LiY2Ti2O5S2 in Immm; r²SCAN, with independent particles; extinction coefficient k of the film at 193 nm: 1.97; index of refraction of the film at 193 nm: 2.26; thickness needed to block 193 nm light to OD 3: 53 nm
FePd$_5$ in Cmmm, No. 65; r²SCAN, with independent particles; extinction coefficient k of the film at 193 nm: 1.63; index of refraction of the film at 193 nm: 0.93
MgAg$_3$Sn in Cmcm, No. 63; r²SCAN+rVV10, with independent particles; extinction coefficient k of the film at 193 nm: 1.49; index of refraction of the film at 193 nm: 0.88
Ti$_4$CN$_2$ in Cmcm, No. 63; r²SCAN, with independent particles; extinction coefficient k of the film at 193 nm: 2.11; index of refraction of the film at 193 nm: 1.97; thickness needed to block 193 nm light to OD 3: 50 nm
gallium antimonide-I; r²SCAN+rVV10 with the gap of HSE06, with independent particles; extinction coefficient k of the film at 193 nm: 2.59; index of refraction of the film at 193 nm: 0.95
A15 Nb3Sn in Pm-3n; r²SCAN, with independent particles; extinction coefficient k of the film at 193 nm: 2.39; index of refraction of the film at 193 nm: 1.83
BaSrAuN in Cmcm, No. 63; r²SCAN with the gap of HSE06, with independent particles; extinction coefficient k of the film at 193 nm: 0.99; index of refraction of the film at 193 nm: 1.44
terbium scandate (TbScO$_3$) in Pnma, No. 62; r²SCAN with the gap of HSE06, with independent particles; extinction coefficient k of the film at 193 nm: 0.04; index of refraction of the film at 193 nm: 2.69
Fe2Al13 in P-1; r²SCAN, with independent particles; extinction coefficient k of the film at 193 nm: 2.49; index of refraction of the film at 193 nm: 0.48